Ga2OF4 [Cc], (110) facet | PBEsol | surface energy: 0.6 J/m2
Nb3WO5 [Amm2] | r2SCAN | net magnetic moment: 0.0 μB/atom
In6Se3S4 [R3] | r2SCAN | volume: 24 Å³/atom
Sc5Cu12Al12 [I-43m] | PBEsol | shear modulus: 53 GPa | Young's modulus: 138 GPa
CaCu2SnGeTe4 [R3m], (11-20) facet | r²SCAN+rVV10 | surface energy: 0.5 J/m2
Nb2FeCoSnSb [R3m] | r²SCAN+rVV10 | volume: 17 Å³/atom
Ta2W3Si10 [C2/m], (31-3) surface | r2SCAN | work function: 4.4 eV
Sr2ScSbO6 [P21/c] | G0W0 from r²SCAN (with r²SCAN's spin-orbit coupling added) | theoretical least direct gap by G0W0 with spin-orbit coupling: 6.57 eV | theoretical excess of the least direct gap over the band gap by G0W0 with spin-orbit coupling: 0.00 eV
Sc3TcC4 [Immm], (101) facet | r2SCAN | work function: 3.0 eV
Li5Pd4Pt [P4/m] | the Boltzmann equation for a metal (r²SCAN, scaled by Ziman's formula, with PBEsol's spin-orbit correction) | phonon-limited resistivity at 77 K by Ziman's formula: 0.98 μΩ cm
Ba10PtV6O24 [P-3] | r²SCAN+U | density: 5.01 g/cm³ | energy above competing phases: 25 meV/atom
Ho3AsSeS [P63mc] | r²SCAN+rVV10 | width of the hyperbolic range of photon energy: 0.00 eV | chroma C*: 36 | lightness L*: 62 | redness a*: 27 | yellowness b*: 24 | least plasma energy over polarisations: 2.76 eV